{"formula": "wurtzite GaN", "sg": "P6₃mc, #186", "case": "cadmium-lithium pair (Cd_Ga–Liᵢ), charge +1, spin 1/2, about Cs symmetry, nucleus: Ga with 4 N at 1.94 Å, 1.94 Å from the atom with the most spin, mean of 2 alike", "xc": "DD-PBE0 on HSE06 geometries", "⁶⁹Ga quadrupolar coupling constant C_Q [MHz]": 9.81, "spin-up minus spin-down electron count in the atom's Voronoi cell [electrons]": -0.005}